DFT results

We ran PBEsol on AgInMgSi (Cm) and found that its average nearest-neighbor distance at the 10-coordinate Si site is 2.902 Å.

When Ca2Ga3Si (Cm) is calculated with r2SCAN, the average nearest-neighbor distance at the 10-coordinate Si site is 2.974 Å.